compound & space group & method & average high-frequency dielectric constant & isotropically averaged refractive index n(λ → ∞) & extraordinary minus ordinary refractive index \\
\hline
VBi₂SbO₈ & I4̄ & r2SCAN+D3(BJ)-ATM & 5.899 & 2.429 & -0.100 \\